{"formula": "PtAsBr", "sg": "P3m1", "case": "freestanding sheet, 1-layer", "xc": "GGA-PBE", "remark": "doubtful: it includes the strain energy of another functional's geometry", "enthalpy of formation [eV per atom]": -0.32}